First-principles data

orthorhombic CuAu(1110) surface (Imma, no. 74); RPBE; adsorption energy of CO by RPBE -0.45 eV; adsorption energy of COOH by RPBE 0.12 eV; adsorption energy of CO less that of COOH by RPBE -0.57 eV
hexagonal Rb3Bi (P63/mmc); optB86b-vdW; volume 50.1 Å³ per atom
tetragonal LaScGa(001) surface (P4/nmm, no. 129); r²SCAN+rVV10; work function 2.39 eV
Dy4HgSe2 (R-3m); r²SCAN+rVV10; shear modulus 31 GPa; Young's modulus 82 GPa
rhombohedral NaZr2AsTe2 (R-3m, no. 166); LDA; density 6.25 g/cm³; energy above competing phases -52 meV/atom; states at Fermi level 0.29 per eV per atom
orthorhombic FeNi5Al2 (Cmmm, no. 65); r²SCAN; largest atomic moment 2.92 μB; magnetisation 0.54 T; size of the spin polarisation at Fermi level 48 %; lead of parallel spins over the best other order 56 meV per magnetic atom
AgZn2BO4 (I-42m), gap: HSE06, wavelength: 589, thickness: 500; r²SCAN; calculated Kane energy of the transition across the least direct gap 0.85 eV
orthorhombic Mg32Pt16ZnSn15 (Fmm2, no. 42); r²SCAN; volume 19.4 Å³ per atom
La3Sb2Te (Immm); r²SCAN+rVV10; formation energy -1.67 eV per atom
tetragonal BaLa2MgO5 (I4/mcm, no. 140); r²SCAN+rVV10; net magnetic moment 0.00 μB per atom
orthorhombic La5Sn2Te2 (Cmce, no. 64); r²SCAN; formation energy -1.28 eV per atom
L21 Ni2HfGa(110) surface; RPBE (remark: on (110), next to Hf and Ni); energy of NH3's fragments side by side in RPBE -1.39 eV
Bi4SbSi5O18 (Pm); HSE; calculated least direct gap 3.64 eV; density 5.59 g/cm³; energy above competing phases 76 meV/atom
orthorhombic AgPS(100) surface (Pnma, no. 62); the study of adsorption in HSE06+D4 (starting from r²SCAN's structures); adsorption energy of O by HSE06+D4 0.79 eV; adsorption energy of S by HSE06+D4 0.44 eV; adsorption energy of O less that of S by HSE06+D4 0.341 eV
orthorhombic Ca3Pd2Cu (Pnma, no. 62); r²SCAN; shear modulus 19 GPa; Young's modulus 50 GPa
orthorhombic HfZrP (Pnnm, no. 58); r²SCAN; net magnetic moment 0.00 μB per atom
hexagonal GaTi4N3 (P63/mmc, no. 194); r²SCAN; formation energy -1.66 eV per atom
hexagonal BaPd3Cu2 (P6/mmm, no. 191); r²SCAN; density 8.91 g/cm³; energy above competing phases -2 meV/atom; cohesive energy 4.07 eV/atom; states at Fermi level 0.31 per eV per atom
tetragonal Ga2SiTe (I-42d, no. 122); r²SCANh; calculated least direct gap 1.66 eV; density 4.77 g/cm³; energy above competing phases 22 meV/atom
orthorhombic Zr3O3N2 (Cmcm, no. 63); r²SCAN; shear modulus 74 GPa; Young's modulus 196 GPa
orthorhombic Ag2GeO3 (silver metagermanate) (P212121, no. 19); r²SCAN; density 6.49 g/cm³; energy above competing phases 18 meV/atom; cohesive energy 3.97 eV/atom
low-pressure magnesium boronitride; DD-r²SCANH; calculated band gap 3.53 eV
orthorhombic In4SnTe7 (Pmn21, no. 31); r²SCAN+rVV10 (remark: with most of the surface rearranged); flatness of the equilibrium shape 1.04; mean surface energy of the equilibrium shape 0.36 J/m²
monoclinic LaSe2 (lanthanum diselenide) (P21/c, no. 14), (100) facet; r²SCAN+rVV10; surface energy 0.65 J/m²